Simulation summary

compound, space group, theory, remark, "energy of mixing ΔE_mix (reference states: Ag6InSn and Au6InSn, both in space group P4/mmm) [meV atom⁻¹]"
AgAu11In2Sn2, "I4/mmm, #139", PBEsol, doubtful: the cell and its end members may not have kept one structure, -9.139
Ag7Au5In2Sn2, I-42m, LDA, doubtful: it includes the strain energy of another functional's geometry, -34.87